Simulation summary

When Zn5Y (space group #191) is calculated with r²SCAN, the width of the hyperbolic frequency range is 0.00 eV and the average interband ε₂ between 800 and 2500 nm is 35.
We ran r²SCAN on Zn8Au2Ag (space group #71) and found that its width of the hyperbolic frequency range is 0.00 eV and its average interband ε₂ between 800 and 2500 nm is 48.
When GaZn6Ag5 (space group #71) is calculated with r²SCAN, the width of the hyperbolic frequency range is 0.00 eV and the average interband ε₂ between 800 and 2500 nm is 43.
When Zn6PdMg (space group #12) is calculated with r²SCAN, the width of the hyperbolic frequency range is 0.00 eV and the average interband ε₂ between 800 and 2500 nm is 44.
We ran r²SCAN on ZnPtMg3 (space group #59) and found that its width of the hyperbolic frequency range is 0.00 eV and its average interband ε₂ between 800 and 2500 nm is 34.
We ran r²SCAN on Ga2Pt2Pd (space group #166) and found that its width of the hyperbolic frequency range is 0.00 eV and its average interband ε₂ between 800 and 2500 nm is 26.
We ran r²SCAN on YNiRuGa2 (space group I-4m2) and found that its width of the hyperbolic frequency range is 0.00 eV and its average interband ε₂ between 800 and 2500 nm is 30.
When NiMg2CaBa (space group #123) is calculated with r²SCAN, the width of the hyperbolic frequency range is 0.00 eV and the average interband ε₂ between 800 and 2500 nm is 18.